DFT results

bare Ru(0001), C atom (bonded to 3 H and C) of intact adsorbed BuOH, coverage 0.99 per nm² | PBEsol ΔSCF on r²SCAN+rVV10 geometries (remark: its lab check passed, but had no case like this) | C 1s XPS peak position on a Fermi-referenced binding-energy scale calibrated with one measured line 284.30 eV
uncovered (110) face of tungsten, C atom (bonded to 3 H and Si; one of 3 alike) of intact adsorbed SiMe3Cl, coverage 0.88 per nm² | RPBE ΔSCF on r²SCAN+rVV10 geometries (remark: its lab check passed, but had no case like this; at best metastable, as a reacted form is lower) | C 1s XPS peak position on a Fermi-referenced binding-energy scale calibrated with one measured line 284.42 eV
bare Si(100) p(2×2) surface with tilted dimers, C atom (bonded to 3 H and B; one of 3 alike) of intact adsorbed BMe3, coverage 0.85 per nm² | r²SCAN ΔSCF on r²SCAN+rVV10 geometries (remark: its lab check passed, but had no case like this; at best metastable, as a reacted form is lower) | C 1s core-level binding energy (CLBE, from the surface's pre-adsorption vacuum level, aligned to one measured peak) 287.63 eV
hydroxylated (-111) face of monoclinic-phase HfO₂ bearing 2.3 terminal and 2.3 bridging OH groups per square nanometer, C atom (bonded to H and 2 C; one of 3 alike) of intact adsorbed MgCp2, coverage 0.76 per nm² | PBEsol ΔSCF on r²SCAN+rVV10 geometries (remark: its lab check passed, but had no case like this; partly dissociated, with a bond stretched by over 18%) | C 1s core-level binding energy (CLBE, from the surface's pre-adsorption vacuum level, aligned to one measured peak) 288.33 eV
uncovered (110) face of molybdenum, C atom (in C3H7Si; bonded to 2 H and 2 C) of reacted Si(nPr)Cl3 (split into C3H7Si (on Mo) and 3 × Cl (on Mo)), coverage 0.89 per nm² | r²SCAN ΔSCF on r²SCAN+rVV10 geometries (remark: its lab check passed, but had no case like this; other products may be lower; a charge-transfer final state, so the main line may lie higher) | C 1s XPS peak position on a Fermi-referenced binding-energy scale calibrated with one measured line 284.69 eV
β-Si3N4(0001) with 6.0 NH2 and 6.0 NH per nm², C atom (in C2H7GaN; bonded to 3 H and C) of the adsorbed product of the step N-GaEt2* + NH3 → N-GaEt(NH2)* + C2H6 (earlier: GaEt3 binds at N-H and loses Et as C2H6), coverage 0.67 per nm² | HSE06 ΔSCF on r²SCAN+rVV10 geometries (remark: its lab check passed, but had no case like this; the product may have lower forms) | C 1s core-level binding energy (CLBE, from the surface's pre-adsorption vacuum level, aligned to one measured peak) 288.88 eV
bare Si0.5Ge0.5(100), with buckled dimers (p(2×2)), C atom (bonded to H and 2 C) of intact adsorbed hexafluoroacetylacetone (enol), coverage 0.82 per nm² | r²SCAN ΔSCF on r²SCAN+rVV10 geometries (remark: its lab check passed, but had no case like this; one random arrangement of the alloy; less sure, as electrons probably drifted into a level that the hole pulls down) | C 1s core-level binding energy (CLBE, from the surface's pre-adsorption vacuum level, aligned to one measured peak) 289.54 eV
hydroxylated α-quartz SiO₂(0001) (9.7 geminal OH/nm²), C atom (bonded to H, O and 2 C) of intact adsorbed AlMe2(OiPr), coverage 0.70 per nm² | PBEsol ΔSCF on r²SCAN+rVV10 geometries (remark: its lab check passed, but had no case like this) | C 1s core-level binding energy (CLBE, from the surface's pre-adsorption vacuum level, aligned to one measured peak) 291.57 eV
uncovered (111) face of rhodium, C atom (in C6H5CoO; bonded to O and Co, and to 3 Rh of the surface) of the adsorbed product of the step CoCp(CO)2 → Co(C5H5)(CO)* + CO*, coverage 1.01 per nm² | PBEsol ΔSCF on r²SCAN+rVV10 geometries (remark: its lab check passed, but had no case like this; the product may have lower forms) | C 1s XPS peak position on a Fermi-referenced binding-energy scale calibrated with one measured line 285.50 eV
clean TiN(100), C atom (bonded to 3 H and Al, and to Ti of the surface) of intact adsorbed AlMe2Cl, coverage 0.86 per nm² | r²SCAN ΔSCF on r²SCAN+rVV10 geometries (remark: its lab check passed, but had no case like this) | C 1s XPS peak position on a Fermi-referenced binding-energy scale calibrated with one measured line 284.48 eV
Ir(111), with a quarter layer of O in fcc hollows (2×2), C atom (bonded to 3 H and C; 2.7 Å above the adsorbate-free surface's top heavy atom) of intact adsorbed Ru(EtCp)2, coverage 0.98 per nm² | r²SCAN ΔSCF on r²SCAN+rVV10 geometries (remark: its lab check passed, but had no case like this; partly dissociated, with a bond stretched by over 18%; the hole is probably overscreened in this small cell) | C 1s XPS peak position on a Fermi-referenced binding-energy scale calibrated with one measured line 284.58 eV
clean RuAl(110), C atom (bonded to 3 H and C; one of 2 alike) of intact adsorbed AlMe2(OiPr), coverage 1.00 per nm² | PBEsol ΔSCF on r²SCAN+rVV10 geometries (remark: its lab check passed, but had no case like this; at best metastable, as a reacted form is lower) | C 1s XPS peak position on a Fermi-referenced binding-energy scale calibrated with one measured line 284.60 eV
m-HfO₂(001) between two Ti₃AlC(001) contacts, C atom (bonded to 6 Ti at 2.02 to 2.10 Å; 2.9 Å from the defect's centre; 2.0 Å into the electrode from the electrode's outer plane) at interstitial H (4.1 Å into the electrode from the electrode's outer plane) in a stack | r²SCAN ΔSCF (remark: atoms' shifts narrowly missed their lab check; one small model of the interface; the stack's own moments are left out) | Fermi-level-referenced C 1s binding energy (calibrated with one measured line) 282.03 eV | C 1s core-electron binding energy (CEBE) minus its mean inside the electrode without the defect 0.04 eV
clean Si-Co-Si trilayer-terminated CoSi₂(111), C atom (bonded to 3 H and C) of intact adsorbed acetic acid, coverage 0.91 per nm² | r²SCAN ΔSCF on r²SCAN+rVV10 geometries (remark: its lab check passed, but had no case like this; at best metastable, as a reacted form is lower; the hole is probably overscreened in this small cell; a charge-transfer final state, so the main line may lie higher) | C 1s XPS peak position on a Fermi-referenced binding-energy scale calibrated with one measured line 286.18 eV
amorphous Al2O3 with 7.2 OH per nm², C atom (in C2H2; bonded to H and C, and to O of the surface) of reacted C2H2 (turned into C2H3O (with OH from the slab, on Al)), coverage 0.90 per nm² | HSE06 ΔSCF on r²SCAN+rVV10 geometries (remark: one small patch, and a learned potential made the glass; the surface is metastable, as it has a lower form; other products may be lower) | C 1s core-level binding energy (CLBE, from the surface's pre-adsorption vacuum level, aligned to one measured peak) 291.05 eV
distorted, bare (100) slab of cubic TaN, C atom (bonded to 2 O and C, and to N of the surface) of intact adsorbed acetic acid, coverage 0.65 per nm² | PBEsol ΔSCF on r²SCAN+rVV10 geometries (remark: its lab check passed, but had no case like this; the thin slab distorts; the surface is metastable, as it has a lower form; the slab is probably too thin, so it may be 0.4 eV off; at best metastable, as a reacted form is lower) | C 1s XPS peak position on a Fermi-referenced binding-energy scale calibrated with one measured line 288.80 eV
clean m-ZrO₂(-111), C atom (in C3H10NSi; bonded to 3 H and Si; one of 3 alike) of reacted SiMe3(NHSiMe3) (split into C3H9Si (on O) and C3H10NSi (on Zr)), coverage 0.75 per nm² | HSE06 ΔSCF on r²SCAN+rVV10 geometries (remark: its lab check passed, but had no case like this; other products may be lower) | C 1s core-level binding energy (CLBE, from the surface's pre-adsorption vacuum level, aligned to one measured peak) 289.15 eV
clean NiSi(010) slab (Miller indices referred to the Pnma cell with b shortest), C atom (bonded to 3 H and C) of intact adsorbed HNEtMe, coverage 0.89 per nm² | RPBE ΔSCF on r²SCAN+rVV10 geometries (remark: its lab check passed, but had no case like this; the thin slab distorts; the surface is metastable, as it has a lower form; the hole is probably overscreened in this small cell) | C 1s XPS peak position on a Fermi-referenced binding-energy scale calibrated with one measured line 285.87 eV
bare Ge(100) p(2×2) surface with tilted dimers, C atom (in CH3; bonded to 3 H, and to Ge of the surface) of reacted AlMe2Cl (split into CH3AlCl (on Ge) and CH3 (on Ge)), coverage 0.78 per nm² | HSE06 ΔSCF on r²SCAN+rVV10 geometries (remark: its lab check passed, but had no case like this; other products may be lower) | C 1s core-level binding energy (CLBE, from the surface's pre-adsorption vacuum level, aligned to one measured peak) 288.41 eV